Computed values

HSE06 on r²SCAN geometries run on amorphous gallium zinc oxide with an atomic Ga:Zn ratio of 1:1, O atom (bonded to 1 Ga and 2 Zn; 3.88 Å from the defect) at interstitial H (charge +1; as a hydroxyl; nearest metals Zn at 2.5 Å, Ga at 2.5 Å, Ga at 2.5 Å, Ga at 2.6 Å and Zn at 2.8 Å) (remark: such values missed their lab check; a learned potential made the glass; includes a lasting rearrangement of the glass) finished: ¹⁷O C_Q = 5.52 MHz